A surface Hf atom (bonded to 5 O, and to N of the adsorbate; 0.8 Å below the adsorbate-free surface's top heavy atom) beside intact adsorbed HNMe2 on bare (001) surface of monoclinic HfO2 (areal coverage of 0.95 per square nanometer) was studied in r²SCAN ΔSCF on r²SCAN+rVV10 geometries (remark: its lab check passed, but had no case like this; the surface is metastable, as it has a lower form; less sure for a transition metal in a compound), where its core-level Hf 4f7/2 binding-energy shift (relative to the substrate's own line) equals -0.01 eV, its initial-state part of the Hf 4f7/2 shift (relative to the substrate's own line) equals -0.12 eV and its final-state (screening) part of the Hf 4f7/2 shift (relative to the substrate's own line) equals 0.11 eV.